Calculated properties

ZrHf3N2 [Cc] by GGA-PBE => DOS near EF (about ±0.4 eV) 0.458 states/eV per atom
Ni2Ge [Pnma] by GGA-PBE => DOS near EF (about ±0.4 eV) 0.465 states/eV per atom